Computed values

non-crystalline In–Ga–Zn oxide with [In]:[Ga]:[Zn] = 2:3:1, O atom (neighbours Ga at 1.96 Å (which has 5 O), In at 2.10 Å (6 O), In at 2.28 Å (6 O), In at 2.37 Å (6 O)), pristine, quenched model 3, 1 eV broadening, energies calibrated against the measured ZnO peak; r²SCAN with a full core hole (remark: not checked against measurements; a learned potential made the glass); peak cross-section of the O K-edge absorption (1st of 3 peaks): 1.01 Mb; peak cross-section of the O K-edge absorption (2nd of 3 peaks): 0.84 Mb; peak cross-section of the O K-edge absorption (3rd of 3 peaks): 0.92 Mb
otherwise H-covered Ge(110), gain peak (mostly the symmetric stretch of H bonded to B and Ge) in the infrared difference spectrum (after less before, reacting groups only, field normal to the surface, 20 cm-1 line width) of the step B2H6(g) → BH3* + BH3(g) (at two bonded surface atoms (bare Ge and bare Ge)), 1.4 nm² cell; r²SCAN+rVV10 (remark: the product may have lower forms); harmonic wavenumber: 1579 cm-1
the reaction Si2Cl6* → SiCl2SiCl3* + Cl* on Si-terminated C54-TiSi2(111) precovered with 8.8 CH3 per nm², 1.36 nm² cell; RPBE//rev-vdW-DF2 (remark: the surface itself rearranges; may include a further rebuilding of the surface; the barrier may be too low, as DFT didn't follow the whole path); energy of the transition state relative to the gas-phase reactant: 2.77 eV
NbB2 (P6/mmm), V_B–F complex, F adjacent to 1 B; PBEsol on rescaled r²SCAN geometries (remark: not checked against measurements; the real crystal is probably full of vacancies, unlike this ideal one); binding energy of interstitial F to the vacancy (positive if they attract, without zero-point energy): 2.26 eV; binding energy of interstitial F to the vacancy (positive if they attract, with zero-point energy from r2SCAN): 2.28 eV
decomposition CH3CNC(CH)CH2* → CH2C(CH)N* + CH3C* on θ-CuAl2(101) with Al/Cu termination; harmonic transition-state theory on r²SCAN+rVV10//rev-vdW-DF2 (remark: the same calculation in rev-vdW-DF2 missed its lab check on barriers; the surface itself rearranges); log10 of the forward rate constant in s⁻¹ (200 °C): 3.7; log10 of the forward rate constant in s⁻¹ (300 °C): 5.2; log10 of the forward rate constant in s⁻¹ (400 °C): 6.3
α-cristobalite SiO2(101) surface with a coverage of 4.9 F/nm², etch step (*O)3SiF + CF3(g) → (*O)2SiF(CF3) + *O• (CF3• breaking the Si-O back bond, from the Si side), lateral cell size: 1.63 nm²; r²SCAN+rVV10 (remark: not checked against measurements); adsorption energy before reaction (negative if bound): -0.20 eV; reaction energy (from the separated reactants to the product): 2.21 eV
gas-phase ion-pair formation e⁻ + Pt(CO)2(NMe3) → Pt(CO)2⁻ + NMe3⁺ + e⁻; PBE0-D3(BJ)//ωB97X-D3(BJ) (remark: not checked against measurements); thermochemical threshold energy at 0 K: 7.15 eV
gaseous NbF4Cl, name: chlorotetrafluoroniobium; binary-encounter-Bethe (BEB) theory on G0W0 levels//ωB97X-D3(BJ) (remark: not checked against measurements); peak total electron-impact ionization cross section: 11.4 Å²; electron energy at the peak of the ionization cross section: 102 eV
aqueous-phase scission of the silicon–oxygen bond in Si(OH)3-OSi(OSiH3)3 (a molecular model for SiO2) by H3PO4, associative attack at 1 molar etchant, with 3 more water molecules included explicitly; LC-ωPBE-D3(BJ)/SMD//B3LYP-D4 (remark: this method missed its lab check); Gibbs energy of the reactant complex relative to the separated reactants (25 °C): 16.9 kJ/mol; Gibbs energy of the first transition state relative to the separated reactants (Si-O forms, 25 °C): 51.9 kJ/mol; Gibbs energy of the first intermediate relative to the separated reactants (adduct, 25 °C): 49.1 kJ/mol; Gibbs energy of the second transition state relative to the separated reactants (H transfer, 25 °C): 59.2 kJ/mol; Gibbs energy of the second intermediate relative to the separated reactants (adduct, 25 °C): 60.4 kJ/mol; Gibbs energy of the third transition state relative to the separated reactants (Si-O breaks, 25 °C): 69.0 kJ/mol
monolayer α-In2Se3-type GaInTe3 whose planes run Te, Ga, Te, In, Te from the bottom, switched polar state on its own relaxed lattice, vs. the polar state with its 4-fold metal below; r2SCAN (remark: not checked against measurements; the gap closes away from the polar form, so it's sensitive to the k-mesh); energy relative to the polar form: 380.44 meV per 5-atom cell
α-Al2O3(0001), hydroxylated, 15.3 bridging OH groups/nm², reaction O-H* + Ta(NtBu)(NEt2)3 → O-Ta(NtBu)(NEt2)2* + HNEt2 (first ligand exchange), 1.37 nm² simulation cell; HSE06-D3(BJ)//r²SCAN+rVV10 (remark: not checked against measurements; includes a rearrangement after desorption); desorption energy of the gaseous product: -0.70 eV
the aqueous cleavage of the In-O bond of In(OH)2(H2O)-OSn(OH)3 (a cluster model of an oxide of In, Ga, Zn or Sn, such as IGZO or ITO) by water, 3 further explicit waters, in pure water, hydrolysis; ωB97M-V/SMD//B3LYP-D4 (remark: this method missed its lab check; includes the metal's uptake of water; the metal may hold too few waters; forms with a further bridge, which can be much lower, were left out); Gibbs energy of the reactant complex relative to the separated reactants (25 °C): -98.2 kJ/mol; Gibbs energy of the transition state relative to the separated reactants (In-O breaks, 25 °C): -49.9 kJ/mol; Gibbs energy of the product complex relative to the separated reactants (25 °C): -70.0 kJ/mol